Calculated properties

With r2SCAN+rVV10, we obtain for monoclinic ScSnTe3 in #11 a unscreened plasma energy of free electrons of 1.78 eV, a least unscreened plasma energy over polarisations of 1.07 eV, a lowest plasmon of 16.17 eV, a sunlight absorbed by an opaque piece of 58 %, a daylight through a 10 nm film of 30 % and a width of hyperbolic range of 0.02 eV. With r2SCAN, we obtain for monoclinic Hf2CuGa3 in #8 an electrons per atom (filled shells, Ga 4p) of 2.4 and a band centre from the Fermi level (filled shells, Ga 4p) of -3.57 eV. Calculations on monoclinic RbCaHgCl5 in #15 with r2SCAN+rVV10 yield an energy above hull of 48 meV/atom, a cohesive energy of 3.22 eV/atom, a density of 3.41 g/cm³ and a formation energy with spin-orbit coupling of -1.924 eV/atom. Calculations on tetragonal MnPd2Cu in #139 with r2SCAN yield an energy of formation of -0.35 eV/atom. Calculations on In6Ga7 in R-3m with r2SCAN yield a resistivity times mean free path along worst axis of 9.43 ×10⁻¹⁶ Ω m². With r2SCAN, we obtain for ZrNiIn2 in Cmcm a mean Bader basin volume (Zr) of 16.8 Å³, a mean Bader basin volume (Ni) of 16.3 Å³ and a mean Bader basin volume (In) of 21.0 Å³. With r2SCAN+U, we obtain for MnAlIrO6 in P-31c a resistivity times mean free path along worst axis of 52.6 ×10⁻¹⁶ Ω m² and a spin polarisation of current of 100 %. Calculations on triclinic CaAgF6 in #2 with r2SCAN yield an elastic constant (C24) of -0.8 GPa, an elastic constant (C25) of 0.2 GPa, an elastic constant (C26) of -3.3 GPa, an elastic constant (C34) of 20.4 GPa, an elastic constant (C35) of 3.1 GPa and an elastic constant (C36) of 0.4 GPa. With r2SCAN, we obtain for hexagonal Ti4C2SbAs in #187 an interband ε2 (0.5 eV) of 63, an interband ε2 (0.75 eV) of 52, an interband ε2 (1 eV) of 39, an interband ε2 (1.25 eV) of 34, an interband ε2 (1.5 eV) of 23 and an interband ε2 (2 eV) of 18. Calculations on monoclinic Mo2Be3B2 in #12 with r2SCAN yield a quadrupole coupling size (B) of 0.326 MHz and a highest NQR line (B) of 0.186 MHz. With r2SCAN, we obtain for hexagonal Hf4GeC2As in #187 a mean Bader charge (Hf) of 1.78 e, a mean Bader charge (Ge) of -1.20 e, a mean Bader charge (C) of -2.23 e and a mean Bader charge (As) of -1.45 e. Calculations on ScGa(BO3)2 in R-3 with r2SCAN yield a hole mass (in the ab plane) of 2.0 m_e and a hole mass (along c) of 4.0 m_e.